{"compound": "Rh3Zn", "space_group": "R-3m", "system": "indium on the zinc site (site 2 of 2), 1 out of 9", "method": "r2SCAN meta-GGA", "unit-cell parameter a [angstrom]": 5.392, "c [angstrom]": 19.75, "mean dopant–neighbour distance over the 12 closest atoms [angstrom]": 2.739, "volumetric strain based on volume per atom [%]": 1.247}
{"compound": "NaLaOsH6", "space_group": "F-43m", "system": "calcium on the sodium site, 1 out of 8", "method": "r2SCAN meta-GGA", "unit-cell parameter a [angstrom]": 7.343, "mean dopant–neighbour distance over the 12 closest atoms [angstrom]": 2.556, "volumetric strain based on volume per atom [%]": 0.629}
{"compound": "HfNb2C2", "space_group": "C2/m", "system": "yttrium on the hafnium site, 1 out of 7", "method": "r2SCAN meta-GGA", "unit-cell parameter a [angstrom]": 5.445, "lattice parameter b [angstrom]": 9.937, "c [angstrom]": 3.248, "mean dopant–neighbour distance over the 4 closest atoms [angstrom]": 2.395, "volumetric strain based on volume per atom [%]": 1.452}
{"compound": "TiAgZn6", "space_group": "P4/mmm", "method": "r2SCAN meta-GGA", "unit-cell parameter a [angstrom]": 4.074, "c [angstrom]": 7.085}